We ran DFT (r2SCAN) on La₉Pd₂Pt₄ (No. 1) and found that its mean interatomic distance between palladium and its 9 nearest neighbouring atoms is 3.156 Å.

When PdPtNi₂Ge₂Si₂ (No. 6) is calculated with DFT (PBEsol), the mean interatomic distance between palladium and its 9 nearest neighbouring atoms is 2.572 Å and the mean interatomic distance between platinum and its 9 nearest neighbouring atoms is 2.577 Å.

When Zr₃Cu₂Pd₂Si₂ (No. 38) is calculated with DFT (PBEsol), the mean interatomic distance between palladium and its 9 nearest neighbouring atoms is 2.752 Å.